Calculations on CrB-type ZrPt (r2SCAN structure, axes a < c < b) with r2SCAN + Boltzmann transport with a constant mean free path (remark: this method missed its lab check; the lattice has imaginary phonons at 295 K in one or more functionals) yield an apparent carrier density from the size of the mean Hall coefficient at 295 K of 2.41 ×10²² cm⁻³ and a Hall mobility at 295 K per nm of mean free path of 1.44 cm²/(V s).
With LAK + Boltzmann transport with a constant mean free path, we obtain for Lu5Pt3 (P63/mcm) (r2SCAN structure) (remark: the same calculation in r2SCAN missed its lab check) an apparent carrier density from the size of the mean Hall coefficient at 295 K of 11.7 ×10²² cm⁻³ and a Hall mobility at 295 K per nm of mean free path of 0.296 cm²/(V s).
Calculations on Li2PdH2 (I4/mmm) (r2SCAN structure) with LAK + Boltzmann transport with a constant mean free path (remark: the same calculation in r2SCAN missed its lab check; so anisotropic that a polycrystal's value can lie far from the mean) yield an apparent carrier density from the size of the mean Hall coefficient at 295 K of 0.845 ×10²² cm⁻³ and a Hall mobility at 295 K per nm of mean free path of 1.80 cm²/(V s).
With LAK + Boltzmann transport with a constant mean free path, we obtain for LaRh3Si2 (P6/mmm) (r2SCAN structure) (remark: the same calculation in r2SCAN missed its lab check; so anisotropic that a polycrystal's value can lie far from the mean) an apparent carrier density from the size of the mean Hall coefficient at 295 K of 3.22 ×10²² cm⁻³ and a Hall mobility at 295 K per nm of mean free path of 1.08 cm²/(V s).
Calculations on LuAgSn (P-62m) (r2SCAN structure) with PBEsol + Boltzmann transport with a constant mean free path (remark: the same calculation in r2SCAN missed its lab check; so anisotropic that a polycrystal's value can lie far from the mean) yield an apparent carrier density from the size of the mean Hall coefficient at 295 K of 0.689 ×10²² cm⁻³ and a Hall mobility at 295 K per nm of mean free path of 1.40 cm²/(V s).
With r2SCAN + spin-orbit coupling + Boltzmann transport with a constant mean free path, we obtain for LuNiGe (Pnma) (r2SCAN structure, axes b < a < c) (remark: the same calculation in r2SCAN missed its lab check; so anisotropic that a polycrystal's value can lie far from the mean) an apparent carrier density from the size of the mean Hall coefficient at 295 K of 2.37 ×10²² cm⁻³ and a Hall mobility at 295 K per nm of mean free path of 1.62 cm²/(V s).
Calculations on Nb5N6 (P63/mcm) (r2SCAN structure) with r2SCAN + Boltzmann transport with a constant mean free path (remark: this method missed its lab check) yield an apparent carrier density from the size of the mean Hall coefficient at 295 K of 1.63 ×10²² cm⁻³ and a Hall mobility at 295 K per nm of mean free path of 2.08 cm²/(V s).
With PBEsol + Boltzmann transport with a constant mean free path, we obtain for ScAlGe (Cmcm) (r2SCAN structure, axes a < c < b) (remark: the same calculation in r2SCAN missed its lab check) an apparent carrier density from the size of the mean Hall coefficient at 295 K of 1.79 ×10²² cm⁻³ and a Hall mobility at 295 K per nm of mean free path of 1.79 cm²/(V s).
With LAK + Boltzmann transport with a constant mean free path, we obtain for Ru3Al2B2 (Cmmm) (r2SCAN structure, axes c < a < b) (remark: the same calculation in r2SCAN missed its lab check) an apparent carrier density from the size of the mean Hall coefficient at 295 K of 23.8 ×10²² cm⁻³ and a Hall mobility at 295 K per nm of mean free path of 0.176 cm²/(V s).
With r2SCAN + spin-orbit coupling + Boltzmann transport with a constant mean free path, we obtain for Li2BaMg2Ge2 (R-3m) (r2SCAN structure) (remark: the same calculation in r2SCAN missed its lab check; its Fermi surface is small, so slight doping could change this greatly) an apparent carrier density from the size of the mean Hall coefficient at 295 K of 0.0608 ×10²² cm⁻³ and a Hall mobility at 295 K per nm of mean free path of 3.44 cm²/(V s).
With HSE06 + Boltzmann transport with a constant mean free path, we obtain for CaIr2Ge2 (I4/mmm) (r2SCAN structure) (remark: the same calculation in r2SCAN missed its lab check) an apparent carrier density from the size of the mean Hall coefficient at 295 K of 13.3 ×10²² cm⁻³ and a Hall mobility at 295 K per nm of mean free path of 0.246 cm²/(V s).
Calculations on Zr3Cu4Ge2 (P-62m) (r2SCAN structure) with PBEsol + Boltzmann transport with a constant mean free path (remark: the same calculation in r2SCAN missed its lab check) yield an apparent carrier density from the size of the mean Hall coefficient at 295 K of 0.627 ×10²² cm⁻³ and a Hall mobility at 295 K per nm of mean free path of 2.91 cm²/(V s).